Calculated properties

half-Heusler ZrPtPb was studied in r²SCAN shifted to the HSE06 gap, where its α at 589 nm (direct transitions only) equals 3.2 per μm and its theoretical maximum power conversion efficiency of a 0.5 μm thick solar cell from direct absorption equals 9.6 %.
Within r²SCAN shifted to the HSE06 gap, LiTaOsSi (F-43m) is found to have an α at 589 nm (direct transitions only) of 0.00 per μm and a theoretical maximum power conversion efficiency of a 0.5 μm thick solar cell from direct absorption of 5.7 %.